DFT results

r2SCAN on HSE06 geometries predicts that F on O's site next to Zr on La's site in hexagonal La2O3 (P-3m1) (charge -1, spin 1/2, on the O site with 6 La at a mean 2.73 Å, about C1 symmetry, nucleus: La with 7 O at 2.31 to 2.78 Å, 6.68 Å from the atom with the most spin) (remark: the cell is far too small for this state; the isotropic part lacks core polarization) has an isotropic part of the ¹³⁹La hyperfine tensor of 18.8 MHz and a b(¹³⁹La) (A∥ = a$_{iso}$ + 2b) of -0.34 MHz.